First-principles data

α-cristobalite SiO2(101) with 4.9 single silanols per nm², reaction O-H* + GaEt3 → O-GaEt2* + C2H6 (first ligand exchange), 1.63 nm² cell by r2SCAN+rVV10 → Bader charge of the reacting O atom at the transition state -1.50 e, Bader charge of the reacting H atom at the transition state 0.49 e, Bader charge of the reacting Ga atom at the transition state 1.36 e, Bader charge of the reacting C atom at the transition state -0.44 e